Simulation summary

formula; space group; system; method; remark; result
rutile SnO2; P42/mnm; Ga on Sn's site next to Zn on Sn's site, charge -2, spin 1/2, about Cs symmetry, nucleus: Sn with 6 O at 2.06 to 2.07 Å, 4.82 Å from the atom with the most spin, mean of 2 alike; DD-PBE0 on HSE06 geometries; -; spin-up minus spin-down electron count in the atom's Voronoi cell 0.000 electrons
amorphous In-Ga-Zn oxide (In:Ga:Zn = 2:1:2); -; nearest metal to an H on metal at interstitial H (charge -1); r²SCAN; "such values missed their lab check, which had only other elements; a learned potential made the glass; some sites aren't minima in HSE06; some sites include a lasting rearrangement of the glass; most sites probably have a lower form"; "mean absolute nuclear quadrupole coupling constant C_Q of indium-115 across 7 sites where that atom is indium 212 MHz; ¹¹⁵In quadrupole coupling e²qQ/h (C_Q), smallest magnitude among 7 sites occupied by In 119 MHz; max. absolute ¹¹⁵In QCC (C_Q, 7 In sites) 335 MHz; 1σ spread in the magnitude of C_Q(¹¹⁵In) across 7 In sites 73 MHz; mean absolute value of C_Q(In-115) over the 3 sites bonded to 4 O plus 1 H 224 MHz; mean absolute value of C_Q(In-115) over the 3 sites bonded to 5 O plus 1 H 220 MHz"
diamond-cubic germanium; Fd3̄m, cubic; B_Ge–Fᵢ pair, at the measured lattice, charge 0, Cs symmetry, local vibrational mode: the 2nd highest of 4, an asymmetric Ge-B-Ge stretch; r²SCAN; -; change in harmonic wavenumber when the defect's boron-11 atom is replaced by boron-10 26.1 cm-1
monoclinic hafnium(IV) oxide; P2₁/c, monoclinic; N_O–Ta_Hf pair, charge +1, spin 1/2, on the O site with 3 Hf at a mean 2.08 Å, about C1 symmetry, nucleus: Ta with 6 O at 1.94 to 2.17 Å and 1 N at 2.02 Å, part of the defect, 2.02 Å from the atom with the most spin; HSE; this charge is never the stable one; "spin-up minus spin-down electron count in the atom's Voronoi cell -0.013 electrons; site-projected net spin of s character (PAW sphere) -0.019 electrons; d-orbital spin population in the atom's PAW sphere -0.018 electrons; atomic f spin population ρ_f (PAW sphere) 0.005 electrons"
NbSi₂ (niobium disilicide); P6₂22, hexagonal; vacancy-assisted Hf migration, Nb sublattice, paired with V_Nb, rich limits at the elemental references or the onset of spontaneous vacancy formation, other compounds not considered; PBEsol on r2SCAN geometries; "the same calculation in r2SCAN missed its lab check; an upper bound; diffusion in real samples may be far faster"; "activation energy for diffusion including vacancy formation in the niobium-rich limit 8.67 eV; activation energy for diffusion including vacancy formation in the silicon-rich limit 6.70 eV"
gas-phase reaction Fe(OAc)2 → Fe(OAc) + OAc; -; -; a collision-limit estimate on CCSD(T)//PBE0-D3(BJ); "not checked against measurements; a ground state's spin is unsure; the program warned about an electronic state"; "log10 k_∞ (s⁻¹), upper bound, 200 °C -34.2; log10 k_∞ (s⁻¹), upper bound, 300 °C -24.8; log10 k_∞ (s⁻¹), upper bound, 400 °C -18.3"
beta-trisilicon tetranitride; -; Al_Si–C_N pair, lowest-energy configuration for each charge state; r²SCAN; "the pair may not be bound; its two charges lie on unlike sites or axes; not checked against measurements"; "acceptor ionization energy (0/−) 1.12 eV; pressure coefficient of ε(0/-1) − E_V 18 meV/GPa; pressure coefficient of the (0/-1) transition level relative to the conduction band, as depth below the CBM -3 meV/GPa"
post-reaction complex for the gas-phase ligand metathesis MoF₆ + Ga(CH₃)₃ → Mo(CH₃)F₅ + Ga(CH₃)₂F; -; singlet state; r2SCAN-D4//ωB97X-D3(BJ); not checked against measurements; enthalpy relative to the separated reactants at 298 K -102.7 kJ/mol
In-Ga-Zn oxide (amorphous, 3:2:1 metal atomic ratio); -; "Zn atom (neighbours O at 1.94, 1.97, 2.02 and 2.08 Å; nearest metal In at 3.00 Å; 2.35 Å from the defect) at an O vacancy (charge +2; the missing O was bonded to 1 Ga and 3 Zn; nearest metals Zn at 2.4 Å, Zn at 2.5 Å, Zn at 2.6 Å, Ga at 2.7 Å and In at 3.1 Å)"; LAK ΔSCF on r2SCAN geometries; "not checked against measurements; a learned potential made the glass; without the cell's charged background, about 0.2 eV higher per unit of positive charge"; E_B(Zn 2p) − ⟨E_B(Zn 2p, defect-free film)⟩ 0.22 eV
gas-phase ion-pair formation e⁻ + VHEt3 → VEt3⁺ (rearranged) + H⁻ + e⁻; -; -; PBE0-D3(BJ)//ωB97X-D3(BJ); not checked against measurements; thermochemical reaction threshold ΔE(0 K) 7.70 eV
the reaction CH2C(O)O* + O* → CHC(O)O* + OH* on Pt(111); -; -; RPBE//rev-vdW-DF2; not checked against measurements; Δ_rE for separately adsorbed species -0.31 eV
bond scission of adsorbed HCOOH that gives COOH* and H* on rhodium (100); -; -; harmonic transition-state theory on rev-vdW-DF2; this method missed its lab check on barriers; "log10 k_fwd (s⁻¹) at 200 °C 10.2; log10 k_fwd (s⁻¹) at 300 °C 10.4; log10 k_fwd (s⁻¹) at 400 °C 10.5; log₁₀(k_−1/s⁻¹), reverse step, per site with θ = 1 for each reacting adsorbate, T = 300 °C 3.7; log10 of the probability of reaction per surface impingement from the gas at 300 °C -0.1"
rutile TiO2; P42/mnm; Cu on Ti's site, net spin 4 μB at charge +1 and 3 μB at charge 0; HISS + one-dimensional multiphonon theory with HSE06 coupling; "the same atoms are lower as another defect; a real capture probably passes through an excited state; depends on the cell's size; the host also self-traps holes; from an extrapolated curve; such values missed their lab check badly, and real capture can be far faster"; hole capture cross-section σ_p at room temperature via direct multiphonon emission, defect charge q = 0 before capture 6.5e-15 cm²
clean c-TaN(100) with a distorted structure; -; "surface Ta atom (bonded to 4 N, and to Se of the adsorbate; 0.6 Å below the adsorbate-free surface's top heavy atom) beside reacted H2Se (split into HSe (on Ta) and H (on N)), surface coverage 0.65 nm⁻²"; PBEsol ΔSCF on r2SCAN+rVV10 geometries; "its lab check passed, but had no case like this; the thin slab distorts; the surface is metastable, as it has a lower form; the slab is probably too thin, so it may be 0.4 eV off; other products may be lower"; E_B(Ta 4f7/2) − E_B(substrate Ta 4f7/2) -0.62 eV
α-cristobalite SiO2(101) with 2.4 OSiMe3 and 2.4 OH per nm²; -; recoil ejection of OH from the surface, kick along the outward normal to the group OH as a whole, which has 1 O-Si bond to the surface and whose O lies 4.38 Å below the highest atom, 1.63 nm² cell at 0 K; HSE06 on r2SCAN geometries; not checked against measurements; unrelaxed removal energy of neutral OH (all atoms fixed) 5.94 eV
gaseous La(OAc)2; -; name: bis(acetato)lanthanum; ωB97M-V//ωB97X-D3(BJ); not checked against measurements; IE_ad 4.81 eV
short-circuited TiN(111)/ZrO₂(001)/TiN(111) capacitor with a polar Pca2_1 film and Ti-terminated electrodes; -; 8 cation planes thick, rock-salt TiN strained to fit the film, abrupt single-domain model, polarization counted from cubic fluorite, with 1/2 F added for each outermost cation at its top interface, polarized toward the top interface, at the interface that the polarization points toward; r2SCAN+rVV10; not checked against measurements; "density of atomic contacts across the interface between film-side O and electrode-side Ti 18.8 per nm²; shortest O(film)–Ti(electrode) distance 2.01 Å; interatomic distance averaged over O(film)···Ti(electrode) contacts 2.17 Å; density of atomic contacts across the interface between film-side F and electrode-side Ti 3.8 per nm²; shortest F(film)–Ti(electrode) distance 2.14 Å; interatomic distance averaged over F(film)···Ti(electrode) contacts 2.16 Å"
TaF₄ adsorbate on Al-terminated Al₃Ta(110) bearing 2.9 I atoms nm⁻²; -; lateral cell area: 1.4 nm²; RPBE//rev-vdW-DF2; the same calculation in rev-vdW-DF2 missed its lab check on clean surfaces; "energy of adsorption (negative = exothermic) -1.89 eV; ΔE_ads relative to the clean surface (positive = weaker adsorption) 0.03 eV"
HfZrO₄ (hafnium zirconate); Pc, monoclinic; La_Hf–Si_Hf pair, polar orthorhombic phase, Hf and Zr in alternate (001) planes, charge 0, spin 1/2, about C1 symmetry, nucleus: O with 2 Hf at 2.07 to 2.12 Å and 1 Zr at 2.14 Å, 2.55 Å from the atom with the most spin; HSE; a lower, rearranged state exists; atomic p spin population ρ_p (PAW sphere) 0.044 electrons
Si2N2O; Cmc21; F on O's site next to P on Si's site, charge -1, spin 1/2, about C1 symmetry, nucleus: Si with 1 O at 1.62 Å, 3 N at 1.71 to 1.74 Å and 1 P at 2.49 Å, 2.49 Å from the atom with the most spin; DD-PBE0 on HSE06 geometries; "this charge is never the stable one; the isotropic part lacks core polarization"; "²⁹Si a_iso 6.93 MHz; b(²⁹Si) (A∥ = a + 2b) -6.55 MHz"
Ir(acac)(CO)2 adsorbed on Ir(211) precovered with 6.6 CH3 per nm²; -; 1.82 nm² cell, acac: acetylacetonate; RPBE//rev-vdW-DF2; the same calculation in rev-vdW-DF2 missed its lab check on clean surfaces; "energy of adsorption (negative = exothermic) 2.44 eV; ΔE_ads relative to the clean surface (positive = weaker adsorption) 4.41 eV"
NiSi₂ (nickel disilicide); Fm3̄m, cubic; vacancy-assisted Y migration, Ni-site substitutional–vacancy pair, vacancy also on the Ni site; r²SCAN; "not checked against measurements; the host rearranges differently round the pair and the lone vacancy; in the lowest pair an atom of Si has filled the Ni vacancy and left its own site empty"; vacancy–solute binding energy, positive for attraction 2.93 eV
amorphous Ga-Zn mixed oxide with a molar Ga-to-Zn ratio of 1:1; -; "O atom (bonded to 2 Ga and 1 Zn; 2.84 Å from the defect) at interstitial H (charge -1; as H on metal; nearest metals Zn at 1.7 Å, Zn at 1.8 Å, Ga at 3.0 Å, Ga at 3.1 Å and Ga at 3.1 Å)"; r²SCAN; "such values missed their lab check; a learned potential made the glass; usually not the lowest form at this charge"; "¹⁷O quadrupolar coupling constant C_Q -5.15 MHz; electric-field-gradient (EFG) asymmetry η 0.79"
otherwise clean Si(001)-2×1, with one P atom just under the site; -; "reaction SiH2Cl* → SiH2* + Cl* (decomposition of an adsorbed fragment; the group's Cl moves to a surface Si atom that is three or more bonds from its site, and its Si atom bonds to a surface Si atom that is two bonds from its site) at the two atoms of one dimer (Si-SiH2Cl and Si-Cl), 2.36 nm² cell"; r2SCAN+rVV10; "this method missed its lab check on barriers; the reference surface relaxed to a lower form"; "activation energy from the start of the reaction path 0.22 eV; reverse activation energy 1.15 eV"
bare, unpassivated (1̄11) surface of the monoclinic polymorph of ZrO₂; -; C atom (bonded to H and 3 F) of intact adsorbed CHF3, surface coverage 0.75 nm⁻²; r2SCAN ΔSCF on r2SCAN+rVV10 geometries; not checked against measurements; initial-state effect on the carbon 1s binding-energy shift with respect to C bound to H and 3 F in gas-phase CHF₃ 0.45 eV
In-Ga-Zn oxide (amorphous, 4:1:1 metal atomic ratio); -; "Zn atom (bonded to 4 O; 3.56 Å from the defect) at an O vacancy (charge 0; the missing O was bonded to 2 In, 1 Ga and 1 Zn; nearest metals Zn at 1.7 Å, Ga at 1.7 Å, In at 2.4 Å, In at 2.4 Å and Ga at 3.3 Å)"; r²SCAN; "not checked against measurements; a learned potential made the glass; with the core hole its sign may differ"; "Zn 1s binding energy shift in the initial-state approximation, relative to the Zn mean in the pristine film -0.23 eV; ΔE_B(Zn 1s, initial state) with respect to the same site in the defect-free cell 0.07 eV"
the aqueous conversion of [Zr(C6H6NO6)(OH)(H2O)3] (dodecahedral, singlet, ligand bound by 1 amine N and 3 carboxyl O) to [Zr(C6H6NO6)(OH)(H2O)2] (capped octahedral, singlet, ligand bound by 1 amine N and 3 carboxyl O); -; "balanced by liquid water; ligand, in any protonation state: nitrilotriacetate"; r2SCAN-D4/SMD//B3LYP-D4 with no outer waters; not checked against measurements; ΔG° at 25 °C 1.6 kJ/mol
amorphous In-Zn mixed oxide with a molar In-to-Zn ratio of 1:2; -; "O atom (bonded to 4 Zn; 2.44 Å from the defect) at interstitial H (charge +1; as a hydroxyl; nearest metals Zn at 2.4 Å, Zn at 2.4 Å, Zn at 2.5 Å, Zn at 2.6 Å and In at 2.8 Å)"; LAK on r2SCAN geometries; "such values missed their lab check; a learned potential made the glass"; ¹⁷O quadrupolar coupling constant C_Q -2.52 MHz
fluorinated α-Al₂O₃(0001) with 15.3 F/nm²; -; ligand transfer F* + SnCl4 → Cl* + SnFCl3, which hands Cl to a top Al atom (originally bonded to 3 O and 3 F), A = 1.37 nm² per surface cell; RPBE//r2SCAN+rVV10; "r2SCAN+rVV10 missed its lab check on barriers; a lower path may exist; a surface atom is also pulled from its site; the product has a lower form"; overall activation energy with desorption included, taken as the largest climb from any state to a later one 2.40 eV
gas-phase dissociative electron attachment e⁻ + MgPh2 → MgPh⁻ + Ph; -; -; ωB97M-V//ωB97X-D3(BJ); not checked against measurements; thermochemical reaction threshold ΔE(0 K) 1.97 eV
Hf₂Si₂O₅N₂ in the amorphous state; -; reaction Si-O + NH3 → Si-NH2 + H-O of one molecule with one Si-O bond, scission of a representative 1.65 Å Si–O bond, attacked Si attached to 2 O and 2 N, leaving-group O to 1 Si and 2 Hf at 85° and 133° relative to the scissile bond; r2SCAN+rVV10; "barely checked against measurements; a learned potential made the glass; other bonds change too; probably about 0.2 eV too low, to judge by coupled cluster on molecules; the search is unsure in glasses with a metal; the highest of 2 saddles; includes a lasting rearrangement of the glass; a higher saddle may lie on the way"; transition-state energy relative to the gas-phase molecule and pristine glass 2.96 eV
Cu substituting for Sc at the coincidence interface of Al3Sc(111) with Ta-terminated WC-type TaN(0001); -; one solute atom per 0.87 nm², matched at 1:4 surface cells, rotated by 0°, TaN strained by -1.6% and -1.6%; r²SCAN; "not checked against measurements; an idealized interface, with no sites tried inside the TaN; the host has moments that may be an artifact; the conductor would break within itself first"; energy of segregation to the TaN free surface created by fracture, from a substitutional site in bulk Al₃Sc (negative if exothermic) -0.08 eV